Calculated properties

Calculations on the (11-20) rhombohedral NbTaC<sub>2</sub> surface [R3m] (4.6 Å thick film) with r2SCAN+SOC yield a workfunction of 3.88 eV.
Calculations on Ag replacing Nb (site 1 of 2) in orthorhombic RhNb [Pmma] (substitution level 1/12) with DFT (r2SCAN) yield a mean density of states in a window of roughly ±0.4 eV centred on E<sub>F</sub> of 0.816 states/eV per atom.
Calculations on S replacing Te in trigonal Cd<sub>2</sub>SeTe [P3m1] (substitution level 1/9) with HISS yield a calculated largest energy gap near the Fermi level of 1.514 eV and a calculated occupied-unoccupied gap of 1.514 eV.
Calculations on the (100) tetragonal Ti<sub>2</sub>CoGe<sub>2</sub> surface [P4/mbm] (12.1 Å thick film) with vdW-DF-cx yield a workfunction of 4.05 eV.